DFT results

| crystal | symmetry | case | functional | remark | result |
|---|---|---|---|---|---|
| ordered MoS1.5Te0.5 | P3m1, trigonal | under uniaxial strain of -0.5% in the [11-20] direction | rVV10 | - | total energy per atom referenced to zero strain 0.270 meV per atom; uniaxial stress (+ tensile, − compressive) -0.852 GPa |
| MoGeSi | I4mm, tetragonal | under uniaxial strain of -1.5% in the [001] direction | GGA-PBE | - | total energy per atom referenced to zero strain 3.513 meV per atom; uniaxial stress (+ tensile, − compressive) -5.498 GPa |
| TiN | - | under uniaxial strain of +1% in the [001] direction, other dimensions fixed | PET-OMat-S (machine-learned potential) | - | total energy per atom referenced to zero strain 1.511 meV per atom; uniaxial stress (+ tensile, − compressive) 4.946 GPa |
| ordered Sn0.5Ge0.25Si0.25 | P3m1, trigonal | under uniaxial strain of +2% in the [0001] direction | GGA-PBE | doubtful | total energy per atom referenced to zero strain 2.913 meV per atom |
| GaAl3As4 | Amm2 | +1.5% uniaxial strain along [100] | GGA-PBEsol | - | total energy per atom referenced to zero strain 1.650 meV per atom; uniaxial stress (+ tensile, − compressive) 1.547 GPa |
| Cd3In | Immm | -1.6% uniaxial strain along [100] | GGA-PBEsol | doubtful | total energy per atom referenced to zero strain 2.406 meV per atom |
| ZrNbO4 | P4/mmm, tetragonal | under uniaxial strain of +2.4% in the [110] direction | MACE-MPA-0 (machine-learned potential) | - | total energy per atom referenced to zero strain 8.760 meV per atom; uniaxial stress (+ tensile, − compressive) 10.52 GPa |
| W4K3O12 | Im-3m, cubic | under uniaxial strain of +1% in the [001] direction | PET-MAD-S 1.6 (machine-learned potential) | - | total energy per atom referenced to zero strain 1.425 meV per atom; uniaxial stress (+ tensile, − compressive) 3.632 GPa |
| layered perovskite Ti3La2Li2O10 | - | under biaxial strain of +0.75% in the (110) plane | PET-OMat-S+D3(BJ) (machine-learned potential) | - | total energy per atom referenced to zero strain 0.870 meV per atom; average in-plane stress (tensile positive) 1.583 GPa |
| In2Ga3Al3N8 | Cm | +0.5% uniaxial strain along [001] | SevenNet-0 (machine-learned potential) | - | total energy per atom referenced to zero strain 0.222 meV per atom; uniaxial stress (+ tensile, − compressive) 1.155 GPa |
| ordered Sr0.5Ca0.5TiO3 | I-42m, tetragonal | under biaxial strain of -1.2% in the (001) plane | r²SCAN | - | total energy per atom referenced to zero strain 3.440 meV per atom; average in-plane stress (tensile positive) -4.040 GPa |
| GeSi5 | I-4m2 | -1.5% biaxial strain in the (110) plane, other dimensions held | PET-MAD-S 1.6 (machine-learned potential) | - | total energy per atom referenced to zero strain 5.751 meV per atom; average in-plane stress (tensile positive) -3.103 GPa |
| ordered Ge0.5Sn0.5Si2N4 | P1, triclinic | under uniaxial strain of +2.4% in the [100] direction | GGA-PBEsol | - | total energy per atom referenced to zero strain 6.960 meV per atom; uniaxial stress (+ tensile, − compressive) 8.703 GPa |
| B20 RuGe | P213 | -3% uniaxial strain along [110], other dimensions held | GGA-PBEsol | - | total energy per atom referenced to zero strain 14.77 meV per atom; uniaxial stress (+ tensile, − compressive) -11.34 GPa |
| Si6C5Ge | Cm, monoclinic | under biaxial strain of -1.2% in the (001) plane | PET-OMAD-S (machine-learned potential) | - | total energy per atom referenced to zero strain 4.399 meV per atom; average in-plane stress (tensile positive) -5.114 GPa |
| ordered V5Sn1.5Si1.5 | P-62m, hexagonal | (10-10) biaxial strain, ε_∥ = -3.6%, ε_⊥ = 0 | PET-OMAD-S (machine-learned potential) | - | total energy per atom referenced to zero strain 45.32 meV per atom; average in-plane stress (tensile positive) -14.91 GPa |
| GeCN2O | P21, monoclinic | sheared by +0.75% between the [100] and [010] axes | GGA-PBEsol | - | total energy per atom referenced to zero strain 0.173 meV per atom; shear stress 0.771 GPa |
| ordered In0.75Ga0.25As | R3m, rhombohedral | under uniaxial strain of +3.6% in the [0001] direction | rev-vdW-DF2 | - | total energy per atom referenced to zero strain 9.456 meV per atom; uniaxial stress (+ tensile, − compressive) 3.009 GPa |
| ordered Mg0.25Zn0.75O | P3m1, trigonal | (0001) biaxial strain, ε_∥ = -3.6%, ε_⊥ = 0 | SevenNet-0 (machine-learned potential) | - | total energy per atom referenced to zero strain 31.85 meV per atom; average in-plane stress (tensile positive) -12.30 GPa |
| InGaN2 | P3m1 | +3.6% shear strain between [0001] and [1-100] | GFN1-xTB (tight binding) | - | total energy per atom referenced to zero strain 1.897 meV per atom; shear stress 1.124 GPa |
| monoclinic Cd3TeO6 | - | under biaxial strain of +2% in the (001) plane | GGA-PBEsol | doubtful | total energy per atom referenced to zero strain 5.746 meV per atom |
| Ge2Sb2Te5 | Cm, monoclinic | under biaxial strain of +2% in the (001) plane | rev-vdW-DF2 | doubtful | total energy per atom referenced to zero strain 6.600 meV per atom |
| MgCdZn2S4 | P3m1 | -1% uniaxial strain along [0001] | PET-OMAD-S (machine-learned potential) | - | total energy per atom referenced to zero strain 0.586 meV per atom; uniaxial stress (+ tensile, − compressive) -0.874 GPa |
| K2NaGaAs2 | Ibam | -3% biaxial strain in the (001) plane | GGA-PBEsol | - | total energy per atom referenced to zero strain 8.436 meV per atom; average in-plane stress (tensile positive) -1.699 GPa |